HSE06 (partly with r²SCAN force constants) + T-matrix and Boltzmann transport run on TeZn in F-43m, As incorporated on the Zn sublattice (AsZn), defects of charge +1 at 1 × 10²⁰ cm⁻³, no scattering by free electrons or holes (remark: the same calculation in r2SCAN missed its lab check on dopants that give free carriers; the defect's scattering is probably a little low; from a small supercell, whose images affect the defect strongly) finished: ⟨τ_ph-def⁻¹⟩ at 0.5 THz = 0.91 ns⁻¹, ⟨τ_ph-def⁻¹⟩ at 1 THz = 52 ns⁻¹, ⟨τ_ph-def⁻¹⟩ at 1.5 THz = 64 ns⁻¹, ⟨τ_ph-def⁻¹⟩ at 2 THz = 34 ns⁻¹